Simulation summary

Sc2InAl2N5 (R-3m), neutral In vacancy, 40-atom cell | PBEsol (remark: doubtful) | net spin moment of the cell: 1.068 μB